Computed values

transition-state theory on r2SCAN+rVV10 run on amorphous Si3N4 with 4.3 NH2 and 4.3 NH per nm², reaction Ru(dmbd)(CO)3 → Ru(dmbd)(CO)2* + CO (Ru(dmbd)(CO)3 = tricarbonyl(2,3-dimethylbutadiene)ruthenium) at a full inhibitor layer of acetylacetone (enol) (bound by Hacac + NH2* → C5H7O2* + NH3; 3.4 per nm²), 1.16 nm² cell, gas at 10 Pa (remark: not checked against measurements; a structure isn't fully relaxed; from a constrained structure, not a true saddle; its edge-sharing tetrahedra may be unusually reactive; one patch of a glass that a learned potential made; the slab has a lower form; with estimated vibrations) finished: log10 of the prefactor of the reaction from the adsorbed state in s⁻¹ (250 °C) = 14.2, log10 of the rate constant of the reaction from the adsorbed state in s⁻¹ (250 °C) = -59.7